DFT results

r2SCAN+D3(BJ)-ATM gives a neutral Te vacancy (site 4 of 5) in Cd7S2Te5 (space group R3m) (42-atom cell, from the pure elements) (remark: doubtful: it includes the strain energy of another functional's geometry) an energy of formation of 2.9 eV.
PBEsol+DMFT predicts that intermetallic CoAg$_2$Cu$_3$ (space group P$\bar{3}$m1) has a theoretical energy gap of 0.0 eV.
DFT-PBEsol gives a (110) slab of YFeF$_6$ (yttrium iron fluoride) (space group Fm$\bar{3}$m) (8.7 Å thick film) a magnetic moment per atom of 0.6 μ_B/atom.
vdW-DF2 predicts that Al substituting for Ga (14-fold site) in Rh2NiGa3 (space group P4/mmm) (1 in 12) has a DOS within ~0.4 eV of E$_F$ of 0.457 states/eV per atom.
WC gives intermetallic CoAgAl$_2$ (space group Fm$\bar{3}$m) a DOS within ~0.2 eV of E$_F$ of 0.573 states/eV per atom and a mean Fermi speed of 5.252 10⁵ m/s.
optB86b-vdW gives a (110) slab of intermetallic ScHfRhCo (space group F$\bar{4}$3m) (4.5 Å thick film) a DOS within ~0.2 eV of E$_F$ of 0.825 states/eV per atom and a largest on-site spin moment of 0.000 Bohr magnetons.
DFT-PBEsol gives B1 Ge2 Si7 Sn2 (space group Cm) (distant dopant pair) (remark: doubtful: the reference from which the result counts may be unsound) a pair binding energy (negative = bound) of -0.074 eV.
BEEF-vdW gives Y2RhPd (space group I4/mmm) a DOS within ~0.4 eV of E$_F$ of 0.561 states/eV per atom.
SOGGA predicts that a (010) slab of intermetallic YPd$_6$Zn$_5$ (space group Cmmm) (12.3 Å thick film) (remark: doubtful: it includes the strain energy of another functional's geometry) has a surface formation energy of 1.7 J/m2.
DFT-PBEsol predicts that Hf$_2$VTe$_6$ (hafnium vanadium telluride) (space group C2/m) has a theoretical energy gap of 0.0 eV.
N12 predicts that intermetallic Ni$_5$Cu$_2$Ga (space group I4/mmm) has a DOS within ~0.4 eV of E$_F$ of 1.014 states/eV per atom, a DOS spin polarization near E$_F$ of -16.94 % and a largest on-site spin moment of 0.232 Bohr magnetons.
HSE12 gives Ge substituting for Sb in Ti2SbS (space group R3m) (1 in 16) a DOS within ~0.4 eV of E$_F$ of 0.432 states/eV per atom.